{"formula": "Cr5B3", "sg": "I4/mcm", "case": "T/K = 300", "xc": "r2SCAN", "remark": "metallic, and in good metals electrons carry most of the heat; the lattice part leaves out scattering by electrons, so may be too high", "lattice thermal conductivity (κl) along [100] [W m-1 K-1]": 58, "κL along b [W m-1 K-1]": 58, "phonon thermal conductivity parallel to c [W m-1 K-1]": 44, "experiment": "thermal conductivity = 15.8 W/(m K) (Cr5B3 type)"}
{"formula": "Ag2BeGeSe4", "sg": "I-4", "xc": "r2SCAN", "maximum polar-mode LO frequency ωLO [cm⁻¹]": 480}